First-principles data

* CH3-functionalized a-SiO2 with 4.1 Si-CH3 sites per nm², surface Si atom (bonded to 2 O and C; 1.8 Å below the adsorbate-free surface's top heavy atom) beside reacted atomic H (turned into CH4 (with CH3 from the slab, with no bond to the surface)), adsorbed at an areal density of 0.69/nm²: r²SCAN+rVV10 (remark: one small patch, and a learned potential made the glass; other products may be lower) d_min(Si–O) 1.64 Å, longest Si–O bond length 1.65 Å, bonded Si–C distance 1.85 Å